{"formula": "In2Pd3RhSm2", "sg": "Pn-3m", "xc": "DFT-PBE", "average volume per atom [Å³ per atom]": 20.1}